{"formula": "B2 CoFe", "sg": "Pm-3m", "xc": "PBEsol", "N(E) within ~0.4 eV of EF [states/eV per atom]": 0.870, "spin polarization near EF [%]": -64.80, "highest spin magnetic moment among all atomic sites [Bohr magnetons]": 2.736, "experimental value": "ordered moment 2.8 μB (for Fe, ordered alloy, approximate, neutron diffraction and magnetization)"}
{"formula": "Ti5Pd", "sg": "Cmmm", "case": "W substituting for Ti (site 3 of 3), 10% W", "xc": "PBEsol+SOC", "N(E) within ~0.4 eV of EF [states/eV per atom]": 1.237}